First-principles data

| Formula | Space group | System | Method | Remark | Electron affinity [eV] |
|---|---|---|---|---|---|
| Cd2In2O5 | #160 | (11-20) slab, t_film = 5.3 Å | DFT (LDA) | - | 5.2 |
| W2Mo3S9Se | - | sheet | DFT-r2SCAN | doubtful | 4.2 |
| K4MgCdSn2 | #187 | (11-20) slab, t_film = 5.2 Å | r2SCAN+rVV10 | - | 2.1 |
| PdN2O6 | - | neutral oxygen vacancy (V_O) (site 1 of 3) in a sheet, 36-atom supercell | DFT-r2SCAN | doubtful | 5.3 |
| vacancy-ordered double perovskite K2TiCl6 | Fm-3m | (111) surface, 22.5 Å film | DFT-HSE06 | - | 4.1 |
| SrAs | #187 | (11-20) slab, t_film = 14.4 Å | HLE17 | - | 2.9 |
| In3P2As | #31 | (100) slab, t_film = 6.3 Å | TASK | - | 3.9 |
| defect wurtzite HC2N3 | - | (110) slab, t_film = 7.7 Å | HSE12s | - | 3.0 |
| Zn3SSe2 | #9 | (010) slab, t_film = 11.8 Å | DFT (LDA) | - | 4.3 |
| BaCrO4 | #63 | (001) slab, t_film = 4.0 Å | TASK | - | 3.4 |
| InAlS2 | C2/m | (110) surface, 15.2 Å film | DFT (LDA) | - | 4.7 |
| NaAlP2Se6 | - | As substituting for P in a sheet, 12.5% As | DFT-r2SCAN | - | 4.0 |